Calculated properties

Task: estimate the r2SCAN+rVV10 result for a single Ru adatom at the triangular-microfacet B-type step edge of Ru(0001), Ag-substituted at every third edge site (remark: the adatom is metastable, as it's lower once it enters or rearranges the surface; the program warned about an electronic state; functionals disagree on its spin; the slab's magnetism may be an artefact; the added element's arrangement is assumed).
Answer: E_step − E_terrace (adatom at the lower step edge) -0.670 eV

Q: What does r2SCAN+rVV10 give for zb-GaN:Ca,Si with Ca on 4.17% and Si on 4.17% of cation sites (zero stress, one Ga44Ca2Si2N48 special quasirandom structure (SQS)) (remark: not checked against measurements)?
A: The relative energy with respect to the wurtzite phase is 28.4 meV per formula unit.

Task: estimate the hybrid DFT (HSE06) result for a magnesium–oxygen divacancy (Va_Mg–Va_O) in B1 magnesia (charge -1, spin 1/2, about C4v symmetry, nucleus: O with 6 Mg at 2.09 to 2.11 Å, 6.33 Å from the atom with the most spin, mean of 4 alike).
Answer: isotropic ¹⁷O HFCC -1.29 MHz, anisotropic ¹⁷O hyperfine coupling constant b (A∥ = a + 2b) -0.12 MHz, ¹⁷O quadrupole coupling constant 0.10 MHz and spin-up minus spin-down electron count in the atom's Voronoi cell 0.001 electrons

Task: estimate the B2GP-PLYP-D3(BJ)//ωB97X-D3(BJ) result for the gas-phase dissociative ionization e⁻ + SnClBr2 → SnBr2⁺ + Cl + 2 e⁻ (remark: not checked against measurements).
Answer: thermochemical reaction threshold ΔE(0 K) 11.33 eV

Task: estimate the r2SCAN+rVV10 result for polar orthorhombic (Pca21) HfO2 with Gd on 6.25% of the cation sites and compensating vacancies on 1.56% of the O sites ((001) film, +3% biaxial strain, Hf30Gd2O63 SQS cell, single domain, axis 1 = long axis, axis 3 ∥ P (fluorite reference)).
Answer: clamped-ion term e33^(0) 0.50 C m⁻², internal-strain part of the piezoelectric stress constant e33 -3.18 C m⁻² and clamped-ion C33 411 GPa

Task: estimate the r2SCAN+rVV10 with HSE06 band edges result for Cu at the W position (Cu_W) in 2H-tungsten diselenide (dopant-favourable growth limit, (Δμ_Cu, Δμ_W) = (-0.31, -1.7) eV with respect to the elements) (remark: an unsure finite-size correction; not checked against measurements).
Answer: energy of formation for net charge -4 with the electron chemical potential at the VBM 8.39 eV

Q: What does PBE0-D3(BJ)//ωB97X-D3(BJ) give for gas-phase negative ion formation via e⁻ + Nb(O)H → NbO⁻ + H (remark: not checked against measurements)?
A: The thermochemical reaction threshold ΔE(0 K) is 1.65 eV.

Q: What does DFT (r2SCAN) give for an As antisite on the In site (As_In) in CuAu-I ordered InGaAs2 (P-4m2) (net spin moment: 0 μB for charge +2, 1 μB for charge +1) (remark: such values missed their lab check)?
A: The E_rel (q = +2, from the q = +1 geometry) is 0.15 eV, the S (q = +2, from the q = +1 geometry) is 8.8, the effective harmonic phonon energy of the q = +2 potential energy curve in the +2/+1 configuration coordinate diagram is 16 meV, the E_rel (q = +1, from the q = +2 geometry) is 0.16 eV, the S (q = +1, from the q = +2 geometry) is 9.2 and the effective harmonic phonon energy of the q = +1 potential energy curve in the +2/+1 configuration coordinate diagram is 16 meV.

Task: estimate the DFT (PBEsol) result for a random distribution of interstitial hydrogen in molybdenum (Im-3m) (N_defects/N_sites = 3.0/100).
Answer: r.m.s. atomic displacement √⟨u²⟩ relative to the lattice sites 0.03 Å, largest principal strain against the perfect crystal at equal volume (in any cell, uncertain by up to 2 points) 0.2 % and mean number of molybdenum neighbours around an interstitial 4

Task: estimate the PBEsol ΔSCF on r2SCAN+rVV10 geometries result for a C atom (in C4F5; bonded to 2 C, and to Co of the surface) of reacted hexafluorobutadiene (split into C4F5 (on Co and Si) and F (on Si)) on bare CoSi2(111), ending in a Si-Co-Si trilayer (coverage 0.91 per nm²) (remark: its lab check passed, but had no case like this; other products may be lower).
Answer: binding energy E_b of the carbon 1s level with respect to the Fermi energy after calibration to one experimental line 283.36 eV

Task: estimate the PBEsol ΔSCF on r2SCAN+rVV10 geometries result for an N atom (in C10H24MoN3; bonded to C and Mo; one of 2 alike) of the adsorbed product of the step Si-H* + Mo(NtBu)2(NMe2)2 → Si-Mo(NtBu)2(NMe2)* + HNMe2 on Si(100)-(2×1), with one H on each dimer atom (coverage 0.85 per nm²) (remark: not checked against measurements; the product may have lower forms).
Answer: core-level N 1s binding-energy shift (relative to N bonded to C and Mo in gaseous Mo(NtBu)2(NMe2)2) -0.24 eV

Q: What does DFT (r2SCAN) give for Ta solute atom at the [1-10]-axis Σ11 symmetric tilt CSL boundary on the (113) plane of fcc Cu (replacing the least crowded copper atom, one solute atom for every 0.85 nm²) (remark: this method missed its lab check)?
A: The solute binding energy relative to a substitutional site in bulk Cu, negative if bound is -0.29 eV.

Task: estimate the ωB97M-V//ωB97X-D3(BJ) result for gaseous TiMeF⁻ (doublet, anion of: fluoro(methyl)titanium).
Answer: E_el(quartet) − E_el(doublet) 0.30 eV

Task: estimate the DD-RSH-CAM result for interstitial N in HfO2 (Pca21) (remark: a lower state may be missing; this method missed its lab check on levels).
Answer: zero-phonon transition energy for electron capture by the q = 0 defect 3.63 eV, lattice relaxation energy for electron capture by the 0 charge state 1.49 eV, E_em (radiative e⁻ capture, initial charge 0) 2.14 eV and emission FWHM at 300 K for electron capture in charge state 0 0.83 eV

Task: estimate the ωB97M-V//ωB97X-D3(BJ) result for the gas-phase dissociation SiHClBrI → SiClBrI + H (remark: not checked against measurements).
Answer: dissociation energy at 0 K 3.73 eV

Task: estimate the ωB97M-V//PBE0-D3(BJ) result for the gas-phase reaction Li(NEtMe) → Li(NHMe) + C2H4 (remark: not checked against measurements).
Answer: molar enthalpy of reaction, Δ_rH_m, at 298 K 86.5 kJ/mol, Gibbs free energy change of the reaction at 298 K and 1 bar 38 kJ/mol, Gibbs free energy change of the reaction at 500 K and 1 bar 5 kJ/mol and Gibbs free energy change of the reaction at 700 K and 1 bar -27 kJ/mol

Task: estimate the r2SCAN on r2SCAN+rVV10 geometries result for a free-standing (111) slab of polar orthorhombic (Pca21) ZrO2 with 5 cation layers (polar axis along c, 4 O replaced by NH on each surface per 46 Å² cell) (remark: not checked against measurements; includes the effect of the field from its faces' net charge).
Answer: surface excess energy per unit area, averaged over the top and bottom surfaces and referenced to the crystal and free NH3 and H2O at 0 K 2.906 J/m^2, E_form referenced to monoclinic P21/c bulk and free molecular NH3 and H2O at 0 K 880.1 meV per cation and ΔE_rxn of the bare slab with NH3, evolving H2O, per O exchanged for NH (negative if exothermic) 1.112 eV

Q: What does r2SCAN+rVV10 give for monoclinic (P21/c) ZrO2 with Y on 12.5% of the cation sites and compensating vacancies on 3.12% of the O sites, with the dopants filling adjacent cation planes in turn, normal to the polar phase's a axis (fully relaxed Zr28Y4O62 supercell) (remark: not checked against measurements)?
A: The VRH bulk modulus is 181 GPa and the isotropic aggregate shear modulus, (G_V + G_R)/2 is 84 GPa.

Q: What does hybrid DFT (HSE06) give for an O vacancy with added 2 H near the interface of amorphous HfO2 on amorphous InGaZn4O7 (0.9 Å into the amorphous InGaZn4O7 from interface 2) (remark: one site in one model; a nearby site is lower; a lower state of another sort isn't counted; a lower structure may be missing; includes a wider rearrangement of the stack; not checked against measurements)?
A: The binding energy of 2 H relative to free atoms (positive = bound), in charge state +2 before and after is 7.93 eV.

Task: estimate the RPBE result for threefold-coordinated Si atom bonded to two Si and one O, close to the HfO2/Si(001) interface (0.6 Å into the Si from interface 2, the lower (001) face of Si against HfO2, total charge 0, reaction: Si-H → bare Si + H in a nearby bond) (remark: one path at one site in one model; the same calculation in HSE06 missed its lab check).
Answer: forward activation energy 2.43 eV, E_TS − E_FS 0.41 eV and total-energy change from initial to final state 2.02 eV

Q: What does harmonic transition-state theory on r2SCAN+rVV10//rev-vdW-DF2 give for the Langmuir–Hinshelwood step CH3OH* + Cl* → CH3O* + HCl* on the (111) surface of Ir precovered with 7.8 Cl per nm² (in-plane cell area 1.03 nm²) (remark: the same calculation in rev-vdW-DF2 missed its lab check on clean surfaces' barriers; the layer rearranges into a higher form than its reference, and a lower one may exist; the barrier may be too high, as the path starts above the reactants' lowest state; the search may have missed a lower arrangement of the layer)?
A: The log10(k_f/s⁻¹) at 200 °C, per site at unit coverages is -1.1, the log10(k_f/s⁻¹) at 300 °C, per site at unit coverages is 1.4, the log10(k_f/s⁻¹) at 400 °C, per site at unit coverages is 3.1 and the log₁₀(k_−1/s⁻¹), reverse step, per site with θ = 1 for each reacting adsorbate, T = 300 °C is 9.2.

Q: What does ωB97M-V//ωB97X-D3(BJ) give for the gas-phase dissociative electron attachment e⁻ + Co(allyl) → Co⁻ + allyl (remark: not checked against measurements)?
A: The thermochemical reaction threshold ΔE(0 K) is 0.97 eV.

Q: What does PBE0-D3(BJ) give for the gas-phase reaction AsCl2(NHMe) → AsCl2 + NHMe (remark: not checked against measurements)?
A: The bond dissociation enthalpy, ΔH_298 is 262.5 kJ/mol and the reaction entropy at a temperature of 298 K and a pressure of 1 bar is 174 J/(mol K).

Q: What does ωB97M-V//ωB97X-D3(BJ) give for the gas-phase dissociative electron attachment e⁻ + SiH3Ph → SiH3 + Ph⁻ (remark: not checked against measurements)?
A: The thermochemical reaction threshold ΔE(0 K) is 3.08 eV.

Q: What does LAK on r2SCAN geometries give for the O atom (of those within 4 Å) whose 1s level changes most at an O vacancy (charge +2) in amorphous In-Ga-Zn oxide (In:Ga:Zn = 2:1:2) (remark: such values missed their lab check; a learned potential made the glass; some sites include a lasting rearrangement of the glass)?
A: The mean abs(C_Q) of ¹⁷O over 16 sites is 3.69 MHz, the smallest absolute ¹⁷O NQCC (C_Q) of 16 oxygen sites is 1.47 MHz, the largest absolute ¹⁷O NQCC (C_Q) of 16 oxygen sites is 5.72 MHz and the standard deviation (1σ) of the magnitude of the ¹⁷O quadrupolar coupling constant C_Q over 16 sites is 1.34 MHz.

Task: estimate the r2SCAN+rVV10 result for S-substitutional Ga in freestanding ML GaS (remark: not checked against measurements).
Answer: formation energy of the neutral defect relative to solid Ga and α-S 3.96 eV, E^f(q = 0) at the Ga-rich limit 2.49 eV and E^f(q = 0) at the S-rich limit 5.42 eV

Q: What does r2SCAN-D4/SMD//B3LYP-D4 give for the solution-phase reaction W(O)2(OH)(OW(O)2(OH)) + CH3COOH = W(O)2(OH)(OC(O)(CH3)) + W(O)2(OH)2 (as written, in water) (purely implicit solvation in pure water, undissociated molecules at 1 M) (remark: checked against only a few measurements)?
A: The ΔG_rxn at 25 °C is 33.4 kJ/mol.

Task: estimate the DFT (r2SCAN) result for an interstitial O2 molecule in amorphous In-Zn oxide (In:Zn = 1:2) (at a site beside a void where it rests at charge 0 as a triplet O2 molecule, with O bonded to no metal, and O bonded to no metal, Fermi level at the conduction band minimum, against O2 gas) (remark: a learned potential made the glass; not checked against measurements, and a related check on crystals missed; without dispersion; one site in one model).
Answer: formation energy in charge state 0 0.77 eV, formation energy in charge state -1 0.39 eV and formation energy in charge state -2 -0.12 eV

Task: estimate the DFT (r2SCAN) result for an In atom (with a share of the trapped electrons; neighbours O at 2.20, 2.21, 2.33, 2.37 and 2.39 Å; nearest metal In at 3.18 Å; 2.86 Å from the defect) at interstitial H (charge -1; as a hydroxyl; nearest metals Zn at 2.5 Å, In at 2.7 Å, In at 2.7 Å, In at 2.9 Å and Ga at 3.1 Å) in amorphous In-Ga-Zn oxide (In:Ga:Zn = 4:2:3) (remark: a learned potential made the glass; it may ionize in a larger cell; metals trap two of the electrons, and in HSE06 such forms are almost never as stable as charge +1).
Answer: additional s electron count in the atom's sphere compared with its defect-free value 0.08

Q: What does detailed balance with unit sticking on r2SCAN+rVV10//rev-vdW-DF2 give for the SiH2F2 adsorbate on a Si/Ti-terminated (131) slab of C54-type TiSi2 (bulk axes a < b < c) (remark: the same calculation in rev-vdW-DF2 missed its lab check on binding energies; some starts fell apart, so it may be short-lived)?
A: The common logarithm of the desorption rate coefficient k_des in s⁻¹ at 200 °C is 2.4, the common logarithm of the desorption rate coefficient k_des in s⁻¹ at 300 °C is 4.9 and the common logarithm of the desorption rate coefficient k_des in s⁻¹ at 400 °C is 6.6.

Task: estimate the r2SCAN + harmonic transition-state theory result for N migration by the interstitial mechanism in Ti (P63/mmc) (in the slowest direction, within the (001) plane) (remark: this method missed its lab check on diffusivities).
Answer: log10 diffusivity (m²/s, T = 100 °C) -39.7, log10 diffusivity (m²/s, T = 400 °C) -24.6, log10 diffusivity (m²/s, T = 800 °C) -17.6, activation energy for diffusion from the Arrhenius slope at 400 °C 2.50 eV and log10 D_0 (D_0 in m²/s, T = 400 °C) -5.9

Q: What does r2SCAN+rVV10 give for wurtzite AlN doped with 16.7% Lu on the cation sites ((0001) thin film under -3% biaxial strain, one quasirandom Al40Lu8N48 supercell)?
A: The V per cation is 21.65 Å3, the c/a is 1.661, the mean u parameter is 0.3757 and the average in-plane normal stress, (σ_1 + σ_2)/2, tension positive is -12.4 GPa.